DFT results

- In vacancy near the interface of Al2O3 on an In-terminated InP(001) surface, IF 1, upper cation-terminated (001) InP face against Al2O3, depth 1.2 Å in InP, NN: 2 O, 2 P: HSE (remark: one site in one model; the defect moves or rebonds away from this site; includes a wider rearrangement of the stack; not converged with the cell's size; a charge may be bound only by the small cell; this method missed its lab check) transition level above valence band of InP (+3/+1) 0.46 eV, transition level below conduction band of InP (+3/+1) 0.86 eV, transition level above valence band of amorphous Al2O3 (+3/+1) 2.19 eV, transition level below conduction band of amorphous Al2O3 (+3/+1) 3.25 eV